Calculated properties

Within transition-state theory on ωB97M-V//r²SCAN+rVV10 with a CCSD(T) cluster correction, the reaction OH* + aniline → NHPh* + H2O (surface group's replacement) on hydroxylated (101) surface of α-cristobalite SiO2, 4.9 OH nm⁻², all single silanols (A = 1.63 nm² per surface cell) (remark: not checked against measurements) is found to have a base-10 logarithm of the rate constant (s⁻¹) at 300 °C, with the adsorbed state as the initial state of -3.8 and a base-10 logarithm of the rate constant (s⁻¹) at 400 °C, with the adsorbed state as the initial state of -1.4. an MFM capacitor at 0 V (ferroelectric: tetragonal P4mm BaTiO3 (001), both electrodes: Rh (001)) (16 cation planes thick, ending in TiO2 below and BaO above, fcc Rh strained to fit the film, abrupt single-domain model, polarized toward the top interface, reached by spontaneous reversal from the opposite polarity, planes counted from the interface that the polarization points away from) was studied in r²SCAN+rVV10 (remark: not checked against measurements), where its layer-averaged cation Bader charge (cation layer 13) equals 2.28 e, its layer-averaged cation Bader charge (cation layer 14) equals 1.57 e, its layer-averaged cation Bader charge (cation layer 15) equals 2.27 e and its layer-averaged cation Bader charge (cation layer 16) equals 1.52 e.